We ran r²SCAN on Ta2Si (No. 140) ((110) plane strained biaxially by -2.4%) and found that its lattice constant a is 6.152 Å, its lattice constant c is 4.923 Å, its density is 13.91 g/cm³, its mean distance to the nearest neighbour is 2.561 Å, its shortest distance from Ta to its first shell of neighbours is 2.583 Å and its longest distance from Ta to its first shell of neighbours is 3.320 Å. Experimentally, unstrained Ta2Si (C16, I4/mcm) has a density of 13.5 g/cm³. Experimentally, unstrained Ta2Si (CuAl2 type, I4/mcm) has a = 6.157, c = 5.04 Å. When NOF (No. 19) (at 1.5 GPa) is calculated with rVV10 (remark: doubtful: the cells may differ in a second way, such as a distortion that only some of them made, so their differences needn't come from the stated change), the mean distance to the nearest neighbour is 1.397 Å, the shortest distance from F to its first shell of neighbours is 1.975 Å and the longest distance from F to its first shell of neighbours is 1.975 Å. When MoSTe (No. 8) (+1.5% axial strain in the [010] direction) is calculated with LDA, the theoretical smallest direct gap is 1.138 eV. We ran HISS+SOC on SrLa2S2F4 (No. 139) ((001) plane strained biaxially by +0.5%) and found that its theoretical smallest direct gap is 3.102 eV, its energy relative to the unstrained cell is 0.453 meV/atom and its mean in-plane stress, positive in tension is 0.797 GPa. When LiLaCoAl2 (No. 123) is calculated with GGA-PBEsol, the energy of formation is -0.3 eV/atom. When LiSe (No. 2) is calculated with GGA-PBEsol, the theoretical band gap is 0.5 eV. When Sc6In2O (No. 225) is calculated with PET-OMAD-S (machine-learned potential), the bulk modulus is 77 GPa. When SnCo3Ge2 (No. 191) is calculated with LDA, the density of states within about 0.2 eV of the Fermi level is 0.380 states/eV per atom. We ran MACE-MPA-0 (machine-learned potential) on Mo2AuC (No. 166) and found that its shear modulus (Hill average) is 56.79 GPa, its Young's modulus (Hill average) is 150.6 GPa, its elastic constant C11 is 210.9 GPa, its elastic constant C12 is 92.87 GPa, its elastic constant C13 is 112.7 GPa and its elastic constant C33 is 246.5 GPa. We ran r²SCAN on CaMg7Se8 (No. 216) and found that its highest zone-centre vibration of the computed cell is 312.2 cm⁻¹ and its energy of mixing from MgSe and CaSe in the F-43m structure is 22.18 meV/atom. We ran GGA-PBEsol on Be2Sn2PAs3 (No. 5) ((001) plane strained biaxially by +3%) and found that its theoretical smallest direct gap is 0.756 eV. When Cd2Zn2S3Se (No. 35) is calculated with r²SCAN (remark: without LO-TO splitting), the top optical phonon is 295 cm-1. When Mo2S3Se (No. 156) is calculated with r2SCAN+D3(BJ), the volume is 18 Å³/atom. When In3AlP3As (No. 8) is calculated with HISS, the volume is 24 Å³/atom. When ZrTiSb (No. 129) is calculated with LDA, the energy of formation is -0.7 eV/atom. When Ga3AlP2Sb2 (No. 35) is calculated with BLYP, the volume is 27 Å³/atom.